crystal  symmetry  system  method  result
Cu2AuGeSe4  I-42m  197Au Mössbauer spectrum  r2SCAN meta-GGA  quadrupole splitting (QS) at the Au site 0.80 mm/s; EFG tensor eigenvalue V_zz for Au 7.56 ×10²¹ V/m²; electric field gradient asymmetry η at the gold nucleus 0.00
Y5Pt2Au  I4/mcm, no. 140  Mössbauer signal from 197Au nuclei  r2SCAN meta-GGA  quadrupole splitting (QS) at the Au site 0.72 mm/s; EFG tensor eigenvalue V_zz for Au 6.77 ×10²¹ V/m²; electric field gradient asymmetry η at the gold nucleus 0.00
Ni8Ir2Zn  C2/m, no. 12  Mössbauer signal from 193Ir nuclei  r2SCAN meta-GGA  quadrupole splitting (QS) at the Ir site 0.44 mm/s; EFG tensor eigenvalue V_zz for Ir 2.66 ×10²¹ V/m²; electric field gradient asymmetry η at the iridium nucleus 0.72
FrIrCl6  R-3m, no. 166  Mössbauer signal from 193Ir nuclei  r2SCAN+rVV10  quadrupole splitting (QS) at the Ir site 1.36 mm/s; EFG tensor eigenvalue V_zz for Ir 8.82 ×10²¹ V/m²; electric field gradient asymmetry η at the iridium nucleus 0.00
CsRbAu2Se2  Amm2, no. 38  Mössbauer signal from 197Au nuclei  r2SCAN+rVV10  quadrupole splitting (QS) at the Au site -5.23 mm/s; EFG tensor eigenvalue V_zz for Au -49.2 ×10²¹ V/m²; electric field gradient asymmetry η at the gold nucleus 0.12
AuNbF10  P-1, no. 2  Mössbauer signal from 197Au nuclei  r2SCAN+rVV10  quadrupole splitting (QS) at the Au site -1.65 mm/s; EFG tensor eigenvalue V_zz for Au -15.3 ×10²¹ V/m²; electric field gradient asymmetry η at the gold nucleus 0.26
ScIrSn  P6_3/mmc, no. 194  Mössbauer signal from 193Ir nuclei  r2SCAN meta-GGA  quadrupole splitting (QS) at the Ir site 5.43 mm/s; EFG tensor eigenvalue V_zz for Ir 35.2 ×10²¹ V/m²; electric field gradient asymmetry η at the iridium nucleus 0.00
Ti4MnIr  P4/mmm  193Ir Mössbauer spectrum  r2SCAN meta-GGA  quadrupole splitting (QS) at the Ir site -1.93 mm/s; EFG tensor eigenvalue V_zz for Ir -12.5 ×10²¹ V/m²; electric field gradient asymmetry η at the iridium nucleus 0.00